| compound | symmetry | theory | result |
|---|---|---|---|
| orthorhombic Ruddlesden–Popper La4Ni3O10 | Cmce, No. 64 | r²SCAN+U | mean interband ε2 from 800 to 2500 nm 4.7 |
| Nb2RuAl3 | P63/mmc | r2SCAN | nearest neighbours (Ru–Al) 2.51 Å; nearest neighbours (Nb–Nb) 2.86 Å |
| BaCaMg2In2 | P-3m1, No. 164 | r2SCAN | wavelength (dip in reflectance) 540 nm; reflectance (dip in reflectance) 47 % |
| Bi2Te7Cl8 | P-1 | r²SCAN+rVV10 | electron density of states mass 2.7 m_e; effective density of conduction states at 300 K 1.1e+20 per cm³; distance to the next conduction band 0.54 eV; hole mass 0.89 m_e; hole density of states mass 1.1 m_e; effective density of valence states at 300 K 2.9e+19 per cm³ |
| Cu2SnS3 | Cmc21 | r2SCAN | colour CIELAB (L*) 62; colour CIELAB (a*) 3; colour CIELAB (b*) 8; colour CIELAB (C*) 8 |
| Na3CoO2 | P42/mnm | r2SCAN | energy above hull 2 meV/atom; cohesive energy 3.53 eV/atom; density 2.65 g/cm³ |
| Ni2Cu5Zn2 | Cm, No. 8 | r2SCAN | electrons per atom (filled shells, Ni 3d) 9.0; band centre from the Fermi level (filled shells, Ni 3d) -1.49 eV; electrons per atom (filled shells, Cu 3d) 9.8; band centre from the Fermi level (filled shells, Cu 3d) -3.15 eV; electrons per atom (filled shells, Zn 3d) 10; band centre from the Fermi level (filled shells, Zn 3d) -7.56 eV |
| LiCuMn2O6 | Cm | r²SCAN+U | formation energy -1.60 eV per atom |
| Ag2Au3Zn3 | Immm, No. 71 | r2SCAN | colour CIELAB (L*) 89; colour CIELAB (a*) 1; colour CIELAB (b*) 6; colour CIELAB (C*) 6 |
| Nb6MoZn | I4/mmm | r2SCAN | states at the Fermi level per eV per atom of its element (Nb 4d) 1.14; states at the Fermi level per eV per atom of its element (Mo 4d) 0.65; states at the Fermi level per eV per atom of its element (Zn 3d) 0.046 |
| MgRh2P | Cmcm, No. 63 | r2SCAN | nearest neighbours (Rh–P) 2.36 Å; nearest neighbours (Mg–Rh) 2.77 Å |
| BaZnF6 | R-3m, No. 166 | r2SCAN | quadrupole coupling size (Zn) 1.42 MHz; highest NQR line (Zn) 0.426 MHz; field gradient Vzz (F) 21.2 ×10²¹ V/m²; field gradient's asymmetry (F) 0.18 |